## Hf2FeIr2CuGa2 (P-4m2)
HSE06 results
DOS within ~0.4 eV of E_F: 0.289 states/eV per atom
spin polarization P close to the Fermi level: 15.92 %
largest local spin magnetic moment μ_spin: 1.132 Bohr magnetons

## FeRh4CuGa2 (P4/mmm), neutral Fe vacancy, 32-atom cell
r2SCAN results
DOS within ~0.4 eV of E_F: 0.626 states/eV per atom
spin polarization P close to the Fermi level: -15.25 %
total spin moment per cell: 14.84 Bohr magnetons
largest local spin magnetic moment μ_spin: 3.465 Bohr magnetons

## Zr3NbAl2C2 (P3m1), neutral Nb-on-Zr antisite (site 1 of 3), 32-atom cell
r2SCAN results
DOS within ~0.4 eV of E_F: 0.364 states/eV per atom

## 1T-niobium disulfide, substitutional lithium on the niobium site, 1 out of 9
r²SCAN+SOC results
DOS within ~0.4 eV of E_F: 0.391 states/eV per atom